First-principles data

low-density a-InGaZnO<sub>4</sub> model with ρ = 5.53 g·cm⁻³, H atom (neighbours In at 1.73 Å (which has 4 O); nearest O at 2.27 and 2.79 Å) at an O vacancy with one H 4.3 Å away (charge +1; as H on metal; the missing O was bonded to 3 Ga and 1 Zn; the metals nearest to the vacant site are Ga at 2.1 Å, Zn at 2.2 Å, Ga at 2.4 Å, Ga at 2.5 Å and Ga at 3.1 Å) by HSE06 on r2SCAN geometries (remark: such values missed their lab check, which had only other elements; a learned potential made the glass; the structure isn't a minimum in HSE06) => quadrupole coupling C_Q of ²H 0.053 MHz, field-gradient asymmetry η 0.05
non-crystalline In–Ga–Zn oxide with [In]:[Ga]:[Zn] = 1:4:1, H atom (of a hydroxyl; nearest O at 0.990 and 1.65 Å; its O has Ga at 1.97 Å (which has 5 O), Ga at 2.08 Å (5 O), Ga at 2.11 Å (5 O)) at interstitial H (charge -1; as a hydroxyl; nearest metals Ga at 2.3 Å, Ga at 2.5 Å, Ga at 2.5 Å, Ga at 2.6 Å and Ga at 2.7 Å) by LAK on r2SCAN geometries (remark: such values missed their lab check, which had only other elements; a learned potential made the glass; it may ionize in a larger cell; metals trap two of the electrons, and in HSE06 such forms are almost never as stable as charge +1) => quadrupole coupling C_Q of ²H 0.204 MHz, field-gradient asymmetry η 0.09
non-crystalline In–Ga–Zn oxide with [In]:[Ga]:[Zn] = 2:1:2, H atom (neighbours Zn at 1.70 Å (which has 3 O), Zn at 1.75 Å (3 O); nearest O at 2.68 and 3.06 Å) at an O vacancy holding one H (charge +1; as H on metal; the missing O was bonded to 1 In and 3 Zn; nearest metals Zn at 1.9 Å, Zn at 2.3 Å, Zn at 2.5 Å, In at 2.8 Å and Zn at 3.8 Å) by DFT-r2SCAN (remark: such values missed their lab check, which had only other elements; a learned potential made the glass) => quadrupole coupling C_Q of ²H -0.037 MHz, field-gradient asymmetry η 0.47
Ga<sub>2</sub>O<sub>3</sub> in the amorphous phase, H atom (of a hydroxyl; nearest O at 0.973 and 2.11 Å; its O has Ga at 1.89 Å (which has 4 O), Ga at 1.92 Å (4 O)) at interstitial H (charge +1; as a hydroxyl; nearest metals Ga at 2.4 Å, Ga at 2.5 Å, Ga at 2.7 Å, Ga at 3.0 Å and Ga at 3.5 Å) by LAK on r2SCAN geometries (remark: such values missed their lab check, which had only other elements; a learned potential made the glass; includes a lasting rearrangement of the glass) => quadrupole coupling C_Q of ²H 0.271 MHz, field-gradient asymmetry η 0.08
amorphous In-Ga oxide (In:Ga = 1:2), H atom (neighbours Ga at 1.68 Å (which has 3 O), Ga at 1.97 Å (4 O); nearest O at 2.64 and 2.72 Å) at an O vacancy holding two H (charge +2; as one H on metal and a hydroxyl; the missing O was bonded to 3 Ga; nearest metals Ga at 2.0 Å, Ga at 2.1 Å, Ga at 2.3 Å, Ga at 2.8 Å and Ga at 3.1 Å) by LAK on r2SCAN geometries (remark: such values missed their lab check, which had only other elements; a learned potential made the glass) => quadrupole coupling C_Q of ²H 0.062 MHz, field-gradient asymmetry η 0.17
non-crystalline In–Ga–Zn oxide with [In]:[Ga]:[Zn] = 1:2:1, H atom (of a hydroxyl; nearest O at 0.970 and 2.05 Å; its O has Ga at 1.87 Å (which has 4 O), Zn at 2.02 Å (4 O)) at interstitial H (charge +1; as a hydroxyl; nearest metals Ga at 2.5 Å, Zn at 2.5 Å, Zn at 2.6 Å, In at 2.8 Å and Ga at 3.0 Å) by HSE06 on r2SCAN geometries (remark: such values missed their lab check, which had only other elements; a learned potential made the glass) => quadrupole coupling C_Q of ²H 0.280 MHz, field-gradient asymmetry η 0.06
amorphous In-Ga-Zn oxide (In:Ga:Zn = 1:3:2), H atom (neighbours Ga at 1.77 Å (which has 4 O), In at 1.91 Å (4 O); nearest O at 2.54 and 2.71 Å) at interstitial H (charge -1; as H on metal; nearest metals Ga at 1.8 Å, In at 1.9 Å, Ga at 3.1 Å, Ga at 3.3 Å and Ga at 3.3 Å) by DFT-r2SCAN (remark: such values missed their lab check, which had only other elements; a learned potential made the glass; usually not the lowest form at this charge; includes a lasting rearrangement of the glass) => quadrupole coupling C_Q of ²H 0.072 MHz, field-gradient asymmetry η 0.07
non-crystalline In–Ga–Zn oxide with [In]:[Ga]:[Zn] = 2:3:1, H atom (neighbours Ga at 1.58 Å (which has 4 O); nearest O at 2.49 and 2.52 Å; H at 2.03 Å) at an O vacancy holding two H (charge 0; as two H on metals; the missing O was bonded to 1 In, 2 Ga and 1 Zn; nearest metals Ga at 2.0 Å, Ga at 2.2 Å, In at 2.3 Å, Zn at 2.8 Å and Ga at 3.4 Å) by DFT-r2SCAN (remark: such values missed their lab check, which had only other elements; a learned potential made the glass) => quadrupole coupling C_Q of ²H 0.072 MHz, field-gradient asymmetry η 0.04
amorphous InGaO_x (In/Ga = 2/1), H atom (neighbours In at 1.86 Å (which has 6 O), In at 2.11 Å (3 O); nearest O at 2.47 and 2.62 Å) at an O vacancy with one H 2.6 Å away (charge -1; as H on metal; the missing O was bonded to 2 In and 1 Ga; the metals nearest to the vacant site are In at 1.4 Å, In at 1.9 Å, Ga at 2.2 Å, In at 3.4 Å and In at 3.4 Å) by HSE06 on r2SCAN geometries (remark: such values missed their lab check, which had only other elements; a learned potential made the glass; metals trap two of the electrons, and in HSE06 such forms are almost never as stable as charge +1) => quadrupole coupling C_Q of ²H 0.042 MHz, field-gradient asymmetry η 0.20
amorphous InZnO_x (In/Zn = 1/5), H atom (neighbours Zn at 1.68 Å (which has 3 O), In at 2.34 Å (4 O), In at 2.38 Å (5 O); nearest O at 2.61 and 2.89 Å) at an O vacancy holding two H (charge +2; as one H on metal and a hydroxyl; the missing O was bonded to 2 In and 2 Zn; nearest metals Zn at 1.8 Å, In at 2.4 Å, In at 2.4 Å, Zn at 2.8 Å and Zn at 3.6 Å) by HSE06 on r2SCAN geometries (remark: such values missed their lab check, which had only other elements; a learned potential made the glass) => quadrupole coupling C_Q of ²H 0.048 MHz, field-gradient asymmetry η 0.33
amorphous InGaO_x (In/Ga = 1/5), H atom (of a hydroxyl; nearest O at 0.967 and 2.29 Å; its O has Ga at 1.99 Å (which has 5 O), Ga at 2.18 Å (6 O), In at 2.25 Å (6 O)) at interstitial H (charge -1; as a hydroxyl; nearest metals Ga at 2.4 Å, Ga at 2.7 Å, In at 2.7 Å, Ga at 2.8 Å and In at 3.2 Å) by DFT-r2SCAN (remark: such values missed their lab check, which had only other elements; a learned potential made the glass; it may ionize in a larger cell; metals trap two of the electrons, and in HSE06 such forms are almost never as stable as charge +1) => quadrupole coupling C_Q of ²H 0.299 MHz, field-gradient asymmetry η 0.03
non-crystalline In–Ga–Zn oxide with [In]:[Ga]:[Zn] = 5:1:3, H atom (neighbours Zn at 1.68 Å (which has 4 O), In at 1.89 Å (5 O); nearest O at 2.40 and 2.60 Å) at interstitial H (charge -1; as H on metal; nearest metals Zn at 1.7 Å, In at 1.9 Å, Zn at 2.6 Å, In at 3.2 Å and In at 3.3 Å) by DFT-r2SCAN (remark: such values missed their lab check, which had only other elements; a learned potential made the glass; usually not the lowest form at this charge; includes a lasting rearrangement of the glass) => quadrupole coupling C_Q of ²H 0.063 MHz, field-gradient asymmetry η 0.28
amorphous InZnO_x (In/Zn = 1/2), H atom (neighbours In at 1.83 Å (which has 4 O), Zn at 1.87 Å (4 O), Zn at 2.09 Å (4 O); nearest O at 2.30 and 2.55 Å) at interstitial H (charge -1; as H on metal; nearest metals In at 1.8 Å, Zn at 1.9 Å, Zn at 2.1 Å, In at 2.9 Å and In at 2.9 Å) by DFT-r2SCAN (remark: such values missed their lab check, which had only other elements; a learned potential made the glass; usually not the lowest form at this charge) => quadrupole coupling C_Q of ²H 0.044 MHz, field-gradient asymmetry η 0.46
non-crystalline In–Ga–Zn oxide with [In]:[Ga]:[Zn] = 3:1:1, H atom (of a hydroxyl; nearest O at 0.982 and 1.97 Å; its O has Ga at 1.99 Å (which has 6 O), In at 2.21 Å (5 O), In at 2.51 Å (6 O)) at interstitial H (charge +1; as a hydroxyl; nearest metals Ga at 2.4 Å, In at 2.6 Å, In at 2.7 Å, Zn at 2.8 Å and In at 3.0 Å) by HSE06 on r2SCAN geometries (remark: such values missed their lab check, which had only other elements; a learned potential made the glass) => quadrupole coupling C_Q of ²H 0.243 MHz, field-gradient asymmetry η 0.10
non-crystalline In–Ga–Zn oxide with [In]:[Ga]:[Zn] = 4:1:1, H atom (neighbours Ga at 1.55 Å (which has 4 O); nearest O at 2.47 and 2.57 Å) at interstitial H (charge -1; as H on metal; nearest metals Ga at 1.6 Å, In at 2.8 Å, In at 3.1 Å, In at 3.3 Å and Ga at 3.3 Å) by DFT-r2SCAN (remark: such values missed their lab check, which had only other elements; a learned potential made the glass; usually not the lowest form at this charge) => quadrupole coupling C_Q of ²H 0.079 MHz, field-gradient asymmetry η 0.03
amorphous InGaO_x (In/Ga = 3/1), H atom (neighbours Ga at 1.65 Å (which has 3 O), In at 1.93 Å (4 O); nearest O at 2.46 and 2.48 Å) at an O vacancy with one H 3.7 Å away (charge -1; as H on metal; the missing O was bonded to 2 In and 1 Ga; the metals nearest to the vacant site are In at 2.0 Å, In at 2.0 Å, In at 3.4 Å, In at 3.4 Å and In at 3.5 Å) by HSE06 on r2SCAN geometries (remark: such values missed their lab check, which had only other elements; a learned potential made the glass; metals trap two of the electrons, and in HSE06 such forms are almost never as stable as charge +1) => quadrupole coupling C_Q of ²H 0.082 MHz, field-gradient asymmetry η 0.13
non-crystalline In–Ga–Zn oxide with [In]:[Ga]:[Zn] = 2:1:1, H atom (neighbours In at 1.74 Å (which has 4 O); nearest O at 2.55 and 2.84 Å) at an O vacancy with one H 2.1 Å away (charge -1; as H on metal; the missing O was bonded to 2 In and 1 Ga; the metals nearest to the vacant site are Ga at 1.5 Å, In at 1.7 Å, In at 2.3 Å, Ga at 3.8 Å and In at 3.9 Å) by HSE06 on r2SCAN geometries (remark: such values missed their lab check, which had only other elements; a learned potential made the glass; metals trap two of the electrons, and in HSE06 such forms are almost never as stable as charge +1) => quadrupole coupling C_Q of ²H 0.057 MHz, field-gradient asymmetry η 0.10
amorphous In-Zn oxide (In:Zn = 1:1), H atom (neighbours Zn at 1.66 Å (which has 3 O), In at 1.92 Å (5 O); nearest O at 2.33 and 2.38 Å) at an O vacancy with one H 4.1 Å away (charge -1; as H on metal; the missing O was bonded to 2 In and 2 Zn; the metals nearest to the vacant site are Zn at 1.6 Å, In at 1.8 Å, In at 2.5 Å, In at 3.1 Å and Zn at 3.3 Å) by DFT-r2SCAN (remark: such values missed their lab check, which had only other elements; a learned potential made the glass; metals trap two of the electrons, and in HSE06 such forms are almost never as stable as charge +1) => quadrupole coupling C_Q of ²H 0.070 MHz, field-gradient asymmetry η 0.26
non-crystalline In–Ga–Zn oxide with [In]:[Ga]:[Zn] = 5:1:6, H atom (of a hydroxyl; nearest O at 0.981 and 1.87 Å; its O has Zn at 2.02 Å (which has 4 O), Zn at 2.04 Å (5 O), In at 2.42 Å (5 O)) at interstitial H (charge -1; as a hydroxyl; nearest metals Zn at 2.3 Å, Zn at 2.6 Å, In at 2.7 Å, In at 2.9 Å and In at 2.9 Å) by DFT-r2SCAN (remark: such values missed their lab check, which had only other elements; a learned potential made the glass; it may ionize in a larger cell; metals trap two of the electrons, and in HSE06 such forms are almost never as stable as charge +1; includes a lasting rearrangement of the glass) => quadrupole coupling C_Q of ²H 0.247 MHz, field-gradient asymmetry η 0.07
amorphous GaZnO_x (Ga/Zn = 1/2), H atom (of a hydroxyl; nearest O at 0.980 and 2.31 Å; its O has Ga at 1.91 Å (which has 4 O), Zn at 2.06 Å (4 O), Zn at 2.15 Å (4 O)) at interstitial H (charge -1; as a hydroxyl; nearest metals Ga at 2.4 Å, Zn at 2.4 Å, Zn at 2.5 Å, Zn at 2.6 Å and Zn at 2.7 Å) by HSE06 on r2SCAN geometries (remark: such values missed their lab check, which had only other elements; a learned potential made the glass; metals trap two of the electrons, and in HSE06 such forms are almost never as stable as charge +1) => quadrupole coupling C_Q of ²H 0.256 MHz, field-gradient asymmetry η 0.06